Formula	System	Theory	Remark	Result
5-layer stack of WSe2 in AbA CaC BcB AbA BaB stacking	site order: bottom to top, uppercase = anion	r²SCAN+rVV10	not checked against measurements	conduction band minimum at 0.53 of the way along Γ–K relative to the top vacuum level -3.788 eV; CBM weight on layer 1 from the bottom 2 %; CBM weight on layer 2 from the bottom 8 %; CBM weight on layer 3 from the bottom 24 %; CBM weight on layer 4 from the bottom 43 %; CBM weight on layer 5 from the bottom 23 %
5-layer stack of WS2 in AbA CaC BcB CbC BcB stacking	site order: bottom to top, uppercase = anion	r²SCAN+rVV10	not checked against measurements	conduction band minimum at 0.53 of the way along Γ–K relative to the top vacuum level -4.074 eV; CBM weight on layer 1 from the bottom 2 %; CBM weight on layer 2 from the bottom 11 %; CBM weight on layer 3 from the bottom 34 %; CBM weight on layer 4 from the bottom 38 %; CBM weight on layer 5 from the bottom 15 %
an antiparallel bilayer of BN in Ab Ba stacking	sites lettered from the bottom, anions in capitals	HSE06 on r²SCAN+rVV10 geometries	not checked against measurements; the conduction edge is a shallow state that may depend on the vacuum's width	Γ-point CB edge position vs. top vacuum level -0.809 eV; CBM weight on layer 1 from the bottom 50 %; CBM weight on layer 2 from the bottom 50 %
5-layer stack of MoS2 in AbA BcB CaC AcA CaC stacking	site order: bottom to top, uppercase = anion	HSE06 on r²SCAN+rVV10 geometries	not checked against measurements	EC(K) − E_vac,top -4.317 eV; CBM weight on layer 1 from the bottom 100 %; CBM weight on layer 2 from the bottom 0.00 %; CBM weight on layer 3 from the bottom 0.00 %; CBM weight on layer 4 from the bottom 0.00 %; CBM weight on layer 5 from the bottom 0.00 %